one Pb atom on free-standing monolayer 1T-PtS2 with one S vacancy in the upper face
functional: RPBE on r2SCAN+rVV10 geometries
remark: the same calculation in r2SCAN+rVV10 missed its lab check; may not be converged
E_TS (through-sheet penetration, free atom = 0): -0.03 eV
transition-state energy for passing through the sheet, relative to an adatom on the pristine sheet: 1.02 eV

single Ga atom on suspended single-layer InSe with one V_Se in the top face
functional: RPBE on r2SCAN+rVV10 geometries
remark: the same calculation in r2SCAN+rVV10 missed its lab check
E_TS (through-sheet penetration, free atom = 0): 0.19 eV
transition-state energy for passing through the sheet, relative to an adatom on the pristine sheet: 0.97 eV

one Ca atom on free-standing monolayer 1T-TiS2 with two S vacancies, one in each face and as close as they can be
functional: HSE06+rVV10 on r2SCAN+rVV10 geometries
remark: the same calculation in r2SCAN+rVV10 missed its lab check; includes a lasting relaxation of the sheet; the empty opening is metastable; the highest hop lies on one face, not in the crossing
E_TS (through-sheet penetration, free atom = 0): -2.93 eV
transition-state energy for passing through the sheet, relative to an adatom on the pristine sheet: 1.43 eV

free-standing monolayer h-BN with a four-atom hole (one N and its three neighbours) whose 6 rim atoms each carry one H, plus one adsorbed Ni atom
functional: r2SCAN+rVV10
remark: this method missed its lab check
E_TS (through-sheet penetration, free atom = 0): -0.22 eV
transition-state energy for passing through the sheet, relative to an adatom on the pristine sheet: 0.43 eV